PBE+U run on hexagonal Eu3Pd7BC (space group P63/mmc, hexagonal) finished: V/N = 17.7 Å^3/atom
PW91 run on orthorhombic intermetallic CoCu (space group Cmmm, orthorhombic) finished: total magnetic moment per atom = 0.79 Bohr magnetons per atom
r²SCAN run on tetragonal BaSrTi2O6 (barium strontium titanium oxide) (space group P4/mmm, tetragonal), -2.4% uniaxial strain along [100] finished: c = 3.974 Å, D_calc = 5.681 g/cm3, avg. NN distance r_NN = 2.117 Å, minimum first-shell distance around Ba = 2.728 Å, maximum first-shell bond length around barium = 2.810 Å, average transverse strain = 0.576 %
r²SCAN run on monoclinic Mn2CrVO6 (manganese chromium vanadium oxide) (space group P21/m, monoclinic) finished: calculated gap between occupied and unoccupied bands at the sampled k-points (may overestimate the band gap, reported as 0 below 0.1 eV) = 0.23 eV
GW (G₀W₀@LDA) run on diamond cubic Si (space group Fd-3m, cubic) finished: calculated minimum direct energy gap = 3.217 eV [experimental value: smallest direct gap 3.4 eV (300 K)]
PBEsol+D3(BJ) run on rhombohedral InGa4P4Sb (space group R3m, rhombohedral) finished: calculated band gap = 0.00 eV
DFT-LDA run on orthorhombic intermetallic Fe3Ir4In (space group Pmmm, orthorhombic) (remark: doubtful: it includes the strain energy of another functional's geometry) finished: formation energy from the elements = 0.19 eV per atom
GGA-PBE run on rock-salt AgF, +0.5% biaxial strain in the (110) plane finished: average electron speed at the Fermi level = 2.117 10⁵ m/s
GGA-PBEsol run on monoclinic SiGeP2O (space group P21, monoclinic) finished: V/N = 18.5 Å^3/atom
GGA-PBEsol run on trigonal Cd3MnAs2I2 (space group P3m1, trigonal), +2% uniaxial strain along [1-100] finished: maximum site-projected spin moment = 4.205 μB, strain energy = 1.483 meV/atom, stress along the uniaxial loading direction (positive for tension) = 0.766 GPa
HSE06@PBE run on trigonal HfSi7C8 (space group P3m1, trigonal) finished: calculated band gap = 1.77 eV
PET-MAD-S 1.6 (machine-learned potential) run on rhombohedral ZnZrH6 (zinc zirconium hydride) (space group R-3m, rhombohedral) finished: formation energy from the elements = 0.01 eV per atom